Computed values

1. diamond cubic Si, interstitial C atom complexed with B at a substitutional site, charge 0, spin 1/2, about C2v symmetry, nucleus: Si with 4 Si at 2.34 to 2.36 Å, 6.57 Å from the atom with the most spin, mean of 4 alike: PBEsol on HSE06 geometries spin density integrated over the atom's Voronoi cell 0.006 electrons
2. amorphous indium gallium oxide with an atomic In:Ga ratio of 1:1, In atom (with a share of the trapped electrons; neighbours O at 2.09, 2.11, 2.11 and 2.13 Å; nearest metal In at 2.83 Å; 2.08 Å from the defect) at an O vacancy holding one H (charge -1; as H on metal; the missing O was bonded to 2 In and 1 Ga; nearest metals In at 1.8 Å, In at 2.1 Å, Ga at 2.1 Å, In at 3.7 Å and Ga at 3.7 Å): r2SCAN ΔSCF (remark: not checked against measurements; a learned potential made the glass; metals trap two of the electrons, and in HSE06 such forms are almost never as stable as charge +1; without the cell's charged background, about 0.2 eV higher per unit of positive charge) core-electron binding energy shift ΔCEBE of In 3d from the In mean in the defect-free film -0.32 eV